First-principles data

Task: estimate the r2SCAN+D3(BJ) result for wurtzite AlN in P63mc (+1.12% shear strain between [0001] and [11-20]).
Answer: static dielectric constant κ 8.1
In the lab, unstrained AlN (wurtzite, P63mc) shows a static permittivity of 9.14 (average).

Task: estimate the r²SCAN result for Cs2NaInH6 in Fm-3m.
Answer: static dielectric constant κ 9.8

Q: What does r²SCAN give for Y₄Ca₂SO₇ in R3m?
A: The static dielectric constant κ is 14.7.

Task: estimate the GGA-PBEsol result for TaTl₂NaO₄ in Cm.
Answer: static dielectric constant κ 15.1

Task: estimate the GGA-PBEsol result for Cs₃SO₄F in P4̄3m.
Answer: static dielectric constant κ 7.2

Q: What does GGA-PBEsol give for rhombohedral KNbO3 in R3m (+4.5% shear strain between [11-20] and [1-100])?
A: The static dielectric constant κ is 97.6.
Experiment gives unstrained KNbO3 (perovskite, Amm2) a static permittivity of 700 (298 K).

Task: estimate the r2SCAN+D3(BJ)-ATM result for MgSc₂O₄ in R3m.
Answer: static dielectric constant κ 18.1

Q: What does GGA-PBEsol give for AuSiAs in R3m (-1.5% uniaxial deformation along [112̄0]) (remark: doubtful)?
A: The static dielectric constant κ is 14.5.

Q: What does r²SCAN give for RbBe2F5 in C2 (+4.5% shear strain between [010] and [100])?
A: The static dielectric constant κ is 4.6.

Q: What does GGA-PBEsol give for half-Heusler IrTiSb?
A: The static dielectric constant κ is 25.9.

Q: What does GGA-PBEsol give for Ag₃LiNa₂C₆ in R32 (+1.5% uniaxial deformation along [112̄0])?
A: The static dielectric constant κ is 5.4.

Task: estimate the GGA-PBEsol result for ordered Ba₀.₅Sr₀.₅Al₂O₄ in P3̄1m.
Answer: static dielectric constant κ 12.4

Task: estimate the GGA-PBEsol result for RhCsS₂ in R3̄m (remark: doubtful).
Answer: static dielectric constant κ 14.0

Task: estimate the r²SCAN result for Mg3ZnSTe3 in Pmm2.
Answer: static dielectric constant κ 8.0

Q: What does GGA-PBEsol give for HgCdMgS₃ in Cm (remark: doubtful)?
A: The static dielectric constant κ is 11.0.

Q: What does r²SCAN give for CdRb₃H₅ in I4/mcm?
A: The static dielectric constant κ is 8.1.

Q: What does GGA-PBEsol give for PbZn4Te2Se3 in Cm?
A: The static dielectric constant κ is 12.9.

Task: estimate the r²SCAN result for titanite-type CaSi2O5 in C2/c.
Answer: static dielectric constant κ 9.8

Task: estimate the GGA-PBEsol result for Ca6S5Se in C2/m (-1% uniaxial strain along [100]).
Answer: static dielectric constant κ 11.7

Q: What does GGA-PBEsol give for Al₂SiTe in I4̄2d (remark: doubtful)?
A: The static dielectric constant κ is 13.6.

Task: estimate the r2SCAN+D3(BJ)-ATM result for BaSr2CaSe4 in P2/m.
Answer: static dielectric constant κ 11.9

Task: estimate the r²SCAN result for ordered Cs₁.₅Rb₀.₅N₃Cl in P4.
Answer: static dielectric constant κ 6.9

Q: What does r²SCAN give for CdAs₂PbO₆ in R3?
A: The static dielectric constant κ is 8.5.

Task: estimate the r2SCAN+D3(BJ)-ATM result for ZnBaOS in P6₃mc.
Answer: static dielectric constant κ 11.4

Q: What does r²SCAN give for Sr2Sc2O5 in C2/m (at 5 GPa)?
A: The static dielectric constant κ is 14.5.

Task: estimate the GGA-PBEsol result for Al₂BaSe₄ in I422.
Answer: static dielectric constant κ 9.5

Task: estimate the GGA-PBEsol result for ordered Sc₀.₅In₀.₅N in R3̄m.
Answer: static dielectric constant κ 42.6

Task: estimate the GGA-PBEsol result for Mg₅BaP₄ in P3̄m1 (+1.5% uniaxial deformation along [11̄00]).
Answer: static dielectric constant κ 20.1

Task: estimate the GGA-PBEsol result for CdCa₂SeO₆ in R3 (in the unit cell of Ca₂CdTeO₆).
Answer: static dielectric constant κ 19.4

Q: What does GGA-PBEsol give for Na2PbI4 in Cmmm?
A: The static dielectric constant κ is 10.1.

Task: estimate the GGA-PBEsol result for thortveitite-type Y₂Si₂O₇ (biaxially strained by -1% in the (001) plane).
Answer: static dielectric constant κ 9.1

Task: estimate the r²SCAN result for Li₃Na₃TePo₂ in Imm2 (+1.5% uniaxial deformation along [001]).
Answer: static dielectric constant κ 8.8